DFT results

formula, symmetry, case, functional, remark, ¹¹⁵In nuclear quadrupole coupling constant [MHz], site spin magnetisation (Voronoi-cell integration) [electrons]
bixbyite In₂O₃, No. 206, "molybdenum atom occupying an indium lattice site, charge +2, spin 1/2, on the In site with 6 O at a mean 2.19 Å, about C2 symmetry, nucleus: In with 6 O at 2.11 to 2.29 Å, 3.39 Å from the atom with the most spin, mean of 2 alike", PBEsol on HSE06 geometries, -, 128, 0.016
InGaZnO₄, No. 10, "pair made of a magnesium atom occupying a zinc lattice site and a tungsten atom occupying an indium lattice site, Ga and Zn ordered in rows, charge +2, spin 1/2, on the In site with 6 O at a mean 2.19 Å, about C1 symmetry, nucleus: In with 6 O at 2.13 to 2.31 Å, 3.33 Å from the atom with the most spin", PBEsol on HSE06 geometries, sensitive to the k-mesh, 146, 0.006
HfO2, Pca21, "In on Hf's site, charge -2, spin 1/2, about C1 symmetry, nucleus: In with 5 O at 2.15 to 2.41 Å, part of the defect and with the most spin", PBEsol on HSE06 geometries, this charge is never the stable one; the electron may be partly the host's own, -116, 0.365